{"compound": "RbLi6IrO6", "space_group": "R-3m", "method": "r²SCAN", "minimum lithium–oxygen bond distance d_min [Å]": 1.92, "minimum iridium–oxygen bond distance d_min [Å]": 2.01, "minimum rubidium–lithium bond distance d_min [Å]": 2.97}
{"compound": "IrNiMo", "space_group": "Imm2", "method": "r²SCAN", "minimum molybdenum–iridium bond distance d_min [Å]": 2.63, "minimum nickel–iridium bond distance d_min [Å]": 2.65}
{"compound": "MgCa2O3", "space_group": "Immm", "method": "r²SCAN", "minimum magnesium–oxygen bond distance d_min [Å]": 2.19, "minimum calcium–oxygen bond distance d_min [Å]": 2.29}
{"compound": "AlIn4La15", "space_group": "P4/mmm", "method": "r²SCAN", "minimum lanthanum–aluminum bond distance d_min [Å]": 3.52, "nearest-neighbour La–La distance [Å]": 3.52, "minimum lanthanum–indium bond distance d_min [Å]": 3.58}
{"compound": "Sn2Ir2Sc", "space_group": "Pmmn", "method": "r²SCAN", "minimum iridium–tin bond distance d_min [Å]": 2.70, "minimum scandium–iridium bond distance d_min [Å]": 2.74}
{"compound": "TiNb2Si2", "space_group": "P4/mbm", "method": "r²SCAN", "nearest-neighbour Si–Si distance [Å]": 2.40, "minimum niobium–silicon bond distance d_min [Å]": 2.58, "minimum titanium–silicon bond distance d_min [Å]": 2.63}
{"compound": "Ni13Pr3B2", "space_group": "P6/mmm", "method": "r²SCAN", "minimum nickel–boron bond distance d_min [Å]": 2.04, "nearest-neighbour Ni–Ni distance [Å]": 2.43, "minimum praseodymium–nickel bond distance d_min [Å]": 2.89}
{"compound": "Na2Cu(CO3)(PO4)", "space_group": "P21/m", "method": "r²SCAN", "minimum carbon–oxygen bond distance d_min [Å]": 1.24, "minimum phosphorus–oxygen bond distance d_min [Å]": 1.53, "minimum copper–oxygen bond distance d_min [Å]": 1.98, "minimum sodium–oxygen bond distance d_min [Å]": 2.26}
{"compound": "Rb7CuAu4O2", "space_group": "Immm", "method": "r²SCAN", "minimum copper–oxygen bond distance d_min [Å]": 1.80, "minimum rubidium–oxygen bond distance d_min [Å]": 2.74, "minimum rubidium–gold bond distance d_min [Å]": 3.47}
{"compound": "AlNi5Y", "space_group": "Pnma", "method": "r²SCAN", "nearest-neighbour Ni–Ni distance [Å]": 2.33, "minimum nickel–aluminum bond distance d_min [Å]": 2.45, "minimum yttrium–nickel bond distance d_min [Å]": 2.71}
{"compound": "CoPaP", "space_group": "P-3m1", "method": "r²SCAN", "minimum cobalt–phosphorus bond distance d_min [Å]": 2.24, "minimum protactinium–cobalt bond distance d_min [Å]": 2.84, "minimum protactinium–phosphorus bond distance d_min [Å]": 2.88}
{"compound": "Cs2KGdAt6", "space_group": "Fm-3m", "method": "r²SCAN+rVV10", "minimum gadolinium–astatine bond distance d_min [Å]": 3.10, "minimum potassium–astatine bond distance d_min [Å]": 3.33, "minimum cesium–astatine bond distance d_min [Å]": 4.55}
{"compound": "BSCl", "space_group": "Pnma", "method": "r²SCAN+rVV10", "minimum boron–chlorine bond distance d_min [Å]": 1.78, "minimum boron–sulfur bond distance d_min [Å]": 1.97}
{"compound": "C12H5Cl2F4Hg2NO2", "space_group": "P21", "method": "r²SCAN+rVV10", "minimum hydrogen–carbon bond distance d_min [Å]": 1.08, "minimum nitrogen–oxygen bond distance d_min [Å]": 1.22, "minimum carbon–fluorine bond distance d_min [Å]": 1.33, "nearest-neighbour C–C distance [Å]": 1.38, "minimum mercury–carbon bond distance d_min [Å]": 2.06, "minimum mercury–chlorine bond distance d_min [Å]": 2.33}
{"compound": "Ca2YSc", "space_group": "P4mm", "method": "r²SCAN", "minimum yttrium–scandium bond distance d_min [Å]": 3.30, "minimum calcium–scandium bond distance d_min [Å]": 3.55, "nearest-neighbour Ca–Ca distance [Å]": 3.78}
{"compound": "Sr2ZnPtO6", "space_group": "R-3", "method": "r²SCAN", "minimum platinum–oxygen bond distance d_min [Å]": 1.95, "minimum zinc–oxygen bond distance d_min [Å]": 2.05, "minimum strontium–oxygen bond distance d_min [Å]": 2.52}
{"compound": "Al2Ga2Mg3", "space_group": "Immm", "method": "r²SCAN", "nearest-neighbour Al–Al distance [Å]": 2.63, "minimum gallium–aluminum bond distance d_min [Å]": 2.65, "minimum magnesium–gallium bond distance d_min [Å]": 2.84, "minimum magnesium–aluminum bond distance d_min [Å]": 2.95}
{"compound": "Ag8Mg2Sc", "space_group": "C2/m", "method": "r²SCAN", "minimum magnesium–silver bond distance d_min [Å]": 2.86, "minimum scandium–silver bond distance d_min [Å]": 2.91}
{"compound": "NiCo5", "space_group": "Amm2", "method": "r²SCAN", "nearest-neighbour Co–Co distance [Å]": 2.45, "minimum cobalt–nickel bond distance d_min [Å]": 2.46}
{"compound": "Al2VTi", "space_group": "I4/mmm", "method": "r²SCAN", "nearest-neighbour Al–Al distance [Å]": 2.77, "minimum titanium–vanadium bond distance d_min [Å]": 2.77}
{"compound": "AlCo10B3", "space_group": "Fm-3m", "method": "r²SCAN", "minimum cobalt–boron bond distance d_min [Å]": 2.02, "minimum cobalt–aluminum bond distance d_min [Å]": 2.36}
{"compound": "cubic perovskite barium plutonate", "method": "r²SCAN", "minimum plutonium–oxygen bond distance d_min [Å]": 2.20, "minimum barium–oxygen bond distance d_min [Å]": 3.11}
{"compound": "Ba2AtBr3", "space_group": "P-4m2", "method": "r²SCAN+rVV10", "minimum barium–bromine bond distance d_min [Å]": 3.34, "minimum barium–astatine bond distance d_min [Å]": 3.49}
{"compound": "Os4La7C9", "space_group": "C2/m", "method": "r²SCAN", "nearest-neighbour C–C distance [Å]": 1.32, "minimum osmium–carbon bond distance d_min [Å]": 1.92, "minimum lanthanum–carbon bond distance d_min [Å]": 2.64}
{"compound": "AgCuAs2O6", "space_group": "C2/c", "method": "r²SCAN", "minimum arsenic–oxygen bond distance d_min [Å]": 1.65, "minimum copper–oxygen bond distance d_min [Å]": 1.90, "minimum silver–oxygen bond distance d_min [Å]": 2.36}
{"compound": "Ga2Cu2PdLa", "space_group": "Cmmm", "method": "r²SCAN", "minimum copper–gallium bond distance d_min [Å]": 2.48, "minimum palladium–gallium bond distance d_min [Å]": 2.67, "minimum lanthanum–gallium bond distance d_min [Å]": 3.18}
{"compound": "Sn8Sr", "space_group": "I4/mmm", "method": "r²SCAN", "nearest-neighbour Sn–Sn distance [Å]": 2.99, "minimum strontium–tin bond distance d_min [Å]": 3.54}
{"compound": "W2Co3Ir3", "space_group": "Pm", "method": "r²SCAN", "minimum tungsten–iridium bond distance d_min [Å]": 2.58, "nearest-neighbour Co–Co distance [Å]": 2.59, "minimum cobalt–iridium bond distance d_min [Å]": 2.59}
{"compound": "Rh3LaGe2", "space_group": "P6/mmm", "method": "r²SCAN", "minimum rhodium–germanium bond distance d_min [Å]": 2.49, "minimum lanthanum–germanium bond distance d_min [Å]": 3.28}
{"compound": "CoV6Si", "space_group": "Pm-3", "method": "r²SCAN", "nearest-neighbour V–V distance [Å]": 2.29, "minimum vanadium–cobalt bond distance d_min [Å]": 2.59, "minimum vanadium–silicon bond distance d_min [Å]": 2.61}
{"compound": "RbVS2", "space_group": "C2/c", "method": "r²SCAN+rVV10", "minimum vanadium–sulfur bond distance d_min [Å]": 2.24, "minimum rubidium–sulfur bond distance d_min [Å]": 3.44}
{"compound": "Zn3CeAs3", "space_group": "Ama2", "method": "r²SCAN", "minimum zinc–arsenic bond distance d_min [Å]": 2.39, "minimum cerium–arsenic bond distance d_min [Å]": 3.00}